Calculated properties

We ran r2SCAN+rVV10 on a C atom (in C9H17N2Zr; bonded to 3 H and N; one of 4 alike) of the adsorbed product of the step N-H* + ZrCp(NMe2)3 → N-Zr(C5H5)(NMe2)2* + HNMe2 on AlN(101̄0) with 1 ML of NH₂ on Al and 1 ML of H on N (1 ML = one per top-layer atom of that element) (1.08 nm⁻² coverage) (remark: the product may have lower forms) and found that its smallest bond length d(C–H) is 1.09 Å, its length of the longest carbon–hydrogen bond is 1.10 Å, its length of the C–N bond is 1.45 Å and its height along the surface normal, measured from the adsorbate-free slab's topmost heavy atom is 3.9 Å.

We ran r2SCAN+rVV10 on a C atom (in a molecule with no bond to the surface; bonded to 2 H, O and C) of intact adsorbed BuOH on (0001) surface of β-Si₃N₄ with NH₂ and NH coverages of 6.0 and 6.0 nm⁻² (0.67 nm⁻² coverage) and found that its smallest bond length d(C–H) is 1.09 Å, its length of the longest carbon–hydrogen bond is 1.10 Å, its length of the C–O bond is 1.42 Å, its C-C bond distance is 1.52 Å and its height along the surface normal, measured from the adsorbate-free slab's topmost heavy atom is 3.2 Å.

We ran r2SCAN+rVV10 on a C atom (bonded to 2 H, O and C; one of 4 alike) of intact adsorbed Si(OEt)4 on clean (100) surface of TiN (0.86 nm⁻² coverage) and found that its smallest bond length d(C–H) is 1.09 Å, its length of the longest carbon–hydrogen bond is 1.10 Å, its length of the C–O bond is 1.42 Å, its C-C bond distance is 1.52 Å and its height along the surface normal, measured from the adsorbate-free slab's topmost heavy atom is 2.9 Å.

We ran r2SCAN+rVV10 on a C atom (bonded to 3 H and N; one of 6 alike) of intact adsorbed Al(NMe2)3 on (2×1)-reconstructed Si(100) surface with one Si–OH and one Si–H per dimer, all Si–OH on the same side of the row (0.85 nm⁻² coverage) (remark: the surface is metastable, as it has a lower form; at best metastable, as a reacted form is lower) and found that its smallest bond length d(C–H) is 1.09 Å, its length of the longest carbon–hydrogen bond is 1.10 Å, its length of the C–N bond is 1.45 Å and its height along the surface normal, measured from the adsorbate-free slab's topmost heavy atom is 3.4 Å.